1. surface reaction Rh(CH2CHCH2)3_ads → Rh(CH2CHCH2)2_ads + CH2CHCH2_ads over Rh(211): optB88-vdW//rev-vdW-DF2 (remark: the same calculation in rev-vdW-DF2 missed its lab check; it probably has a faster way to split; DFT didn't follow the whole path) forward activation barrier from the adsorbed reactant 0.19 eV, transition-state energy relative to the gas-phase reactant -3.97 eV
2. AlClI(a) → AlCl(a) + I(a) on Al3Sc(111)-Al/Sc: r2SCAN+rVV10//rev-vdW-DF2 (remark: the same calculation in rev-vdW-DF2 missed its lab check) forward activation barrier from the adsorbed reactant 0.03 eV
3. reaction WH2Cp2* → WH2(cyclo[CCHCHCHCH])(Cp)* + H* on W(110): RPBE//rev-vdW-DF2 (remark: it probably has a faster way to split) forward activation barrier from the adsorbed reactant 0.80 eV, transition-state energy relative to the gas-phase reactant -2.02 eV
4. elementary step SiCl4* → SiCl3* + Cl* on the Si termination of tetragonal MoSi2(112) at 7.3 nm⁻² N precoverage, 1.24 nm² surface supercell: optB88-vdW//rev-vdW-DF2 (remark: the same calculation in rev-vdW-DF2 missed its lab check on clean surfaces' barriers; the surface itself rearranges; the layer has a lower arrangement that the search missed; may include a further rebuilding of the surface) forward activation barrier from the adsorbed reactant 0.71 eV